Computed values

| crystal | space group | functional | formation energy [eV/atom] |
|---|---|---|---|
| NaSi2P3 | Cc | r2SCAN+rVV10 | -0.27 |
| Rb2PdC2 | P-3m1 | r2SCAN+rVV10 | -0.02 |
| Ba2NiTiO5 | P4/mmm | r2SCAN+rVV10 | -2.75 |
| ArBiCl3 | R3m | r2SCAN+rVV10 | -0.93 |
| AgBiOSe | P4/nmm | HSE | -0.63 |
| ThH2I2 | P-3m1 | r2SCAN+D4 | -1.10 |
| K2Na3Mg2P2 | I4/mmm | r2SCAN+rVV10 | -0.49 |
| Ga3SbSe2Br2 | Imm2 | HSE06+D3 | -0.62 |